AlCl3 on the TiN(111) surface with a full monolayer of F substituting for the next N layer, 1.08 intact molecules per nm² by r²SCAN+rVV10 (remark: an idealized termination; at best metastable, as a reacted form is lower in r2SCAN+rVV10) → shortest bond from adsorbate Al to surface F 1.94 Å, largest-magnitude change in Al-Cl bond length on adsorption (signed) 0.030 Å